Simulation summary

monoclinic NaBC7 [#10] by DFT (r2SCAN) → calculated bandgap 0.00 eV
CsGaTe2 [I4/mcm] by hybrid DFT (HSE06) → calculated bandgap 1.79 eV